First-principles data

We ran MACE-MPA-0 (machine-learned potential) on Mg2AuRh (Fm-3m, cubic) and found that its mean atomic volume is 16.3 A^3/atom.
When Sn2Ge2SSe3 (R3m) (+1.5% uniaxial strain along [11-20], other dimensions held) is calculated with MACE-MPA-0 (machine-learned potential), the ΔE vs. the undeformed cell is 1.140 meV atom⁻¹ and the uniaxial stress σ (positive in tension) is 0.957 GPa.
We ran DFT (PBEsol) on BaMg3O4 (Cmmm, orthorhombic) and found that its E_f is -2.41 eV per atom.
We ran GW (G0W0 from r2SCAN) on Al2BP2As (P3m1) (-0.5% biaxial strain in the (10-10) plane) and found that its theoretical electronic band gap is 1.87 eV.
We ran AM05 on TiSnO4 (I-4m2, tetragonal) and found that its mean atomic volume is 13.0 A^3/atom.
We ran r2SCAN meta-GGA on BaSr2TiSn2O9 (P3m1, trigonal) and found that its theoretical electronic band gap is 3.50 eV.
When MgScTi2N (P4/mmm, tetragonal) is calculated with MS-PBEl, the E_f is -0.68 eV per atom.
When Cs3NaAu2AsP (Pm) is calculated with DFT (PBEsol) (remark: doubtful: it relaxed to a cell whose proportions differ from the given one's by over 8%; without LO-TO splitting), the ω_max(Γ) is 301 1/cm.